Computed values

DFT (r2SCAN) run on Cd2ZnTe3 (space group P3m1) finished: computed min. direct gap = 1.205 eV
PBE0 run on As3 P1 Zn2 (space group #36) finished: computed min. direct gap = 1.829 eV
rSCAN run on thallium indium chloride (TlInCl6) (space group #5) finished: computed min. direct gap = 3.075 eV
HSE06+D3 run on C18H10Cl2 (space group #2) finished: computed min. direct gap = 1.830 eV
hybrid DFT (HSE06) run on Al7NSb6 (space group I-4m2) finished: computed min. direct gap = 1.035 eV
DFT (LDA) run on indium gallium aluminum nitride (In2GaAlN4) (space group #44), +1% biaxial strain in the (001) plane finished: computed min. direct gap = 0.656 eV
r²SCAN+SOC run on Bi1 Ga2 Ir4 Nb4 Sb1 (space group #82) finished: computed min. direct gap = 0.633 eV
DFT (PBEsol) run on Al5 As1 In2 P6 (space group #160), +0.75% biaxial strain in the (11-20) plane finished: computed min. direct gap = 1.671 eV
hybrid DFT (HSE06) run on In2S3 (space group Cc) finished: computed min. direct gap = 2.726 eV, harmonic average of the effective mass of holes over crystal directions = 1.033 m₀ [experimental value: In2S3 (β, I41/amd): smallest direct gap 2.0 eV (300 K, optical)]
r²SCANh run on potassium palladium magnesium chloride (K2PdMg2Cl8) (space group #12) finished: computed min. direct gap = 3.108 eV
M08-SO run on Au1 Ca1 La1 S1 Se2 (space group #63), at 8 GPa finished: computed min. direct gap = 4.154 eV
GW (G0W0 from r²SCAN) run on C8H9NTe (space group #2) finished: computed min. direct gap = 3.699 eV
rVV10 run on C3H3N7O3 (space group #2), +0.8% biaxial strain in the (100) plane finished: computed min. direct gap = 2.811 eV
hybrid DFT (HSE06) run on Br1 La1 Se1 (space group #62) finished: computed min. direct gap = 2.282 eV
hybrid DFT (HSE06) run on In3 Li1 Sb2 Te2 (space group #115) finished: computed min. direct gap = 0.964 eV
r²SCAN+D3(BJ) run on Al8 As5 P1 Sb2 (space group #160), -0.5% biaxial strain in the (11-20) plane finished: computed min. direct gap = 1.112 eV
hybrid DFT (HSE06) run on GaSbSe (space group Cm) finished: computed min. direct gap = 2.053 eV
r²SCAN+rVV10 run on double perovskite barium zinc tungstate, on the lattice of Sr2ZnWO6 finished: computed min. direct gap = 3.557 eV
LAK run on YAlCO (space group R-3m), -0.8% uniaxial strain along [11-20] finished: computed min. direct gap = 1.560 eV
hybrid DFT (HSE06) run on scheelite-type KTcO4 (space group I41/a) finished: computed min. direct gap = 4.791 eV
GW (G0W0 from PBE) run on potassium tin phosphide (KSnP) (space group #186) finished: computed min. direct gap = 1.410 eV
HSE12s run on C6H2Br2N2O (space group #19), at 3 GPa finished: computed min. direct gap = 2.545 eV, harmonic average of the effective mass of holes over crystal directions = 4.574 m₀
vdW-DF2 run on beta-aluminum titanate (space group #63), -1% uniaxial strain along [001] finished: computed min. direct gap = 3.249 eV
DD-r²SCANH run on F1 H4 Na5 (space group #166), +0.5% biaxial strain in the (0001) plane finished: computed min. direct gap = 7.108 eV